First-principles data

monoclinic PuPaCa2As4 in P2/m by r2SCAN+rVV10 => E_f -1.41 eV/atom
tetragonal Cu2ScSi2 in I4/mmm by r2SCAN => E_f -0.53 eV/atom
rhombohedral ScTl3K4O8 in R-3m by r2SCAN => E_f -1.61 eV/atom
orthorhombic PtZrSi2 in Cmcm by r2SCAN => E_f -0.89 eV/atom